Formula & Symmetry & Case & Method & Remark & Result \\
\hline
zinc-blende gallium monophosphide & #216 & Te$_{\mathrm{P}}$–V$_{\mathrm{P}}$, charge +1, spin 1/2, about C1 symmetry & r²SCAN on HSE06 geometries & this charge is never the stable one & total net spin on gallium atoms 0.65 electrons; total net spin on phosphorus atoms 0.34 electrons; total net spin on tellurium atoms 0.01 electrons \\
wurtzite gallium mononitride & - & Sc$_{\mathrm{Ga}}$–N$_{\mathrm{i}}$, charge +1, spin 1, about Cs symmetry & HSE06 hybrid DFT & - & total net spin on gallium atoms 0.13 electrons; total net spin on nitrogen atoms 1.81 electrons; total net spin on scandium atoms 0.06 electrons \\
β-gallium sesquioxide & #12 & Li$_{\mathrm{Ga}}$–Li$_{\mathrm{i}}$, charge 0, spin 1/2, on the Ga site with 4 O at a mean 1.84 Å, about C1 symmetry & HSE06 hybrid DFT & a lower, rearranged state exists & total net spin on gallium atoms -0.02 electrons; total net spin on lithium atoms 0.00 electrons; total net spin on oxygen atoms 1.02 electrons \\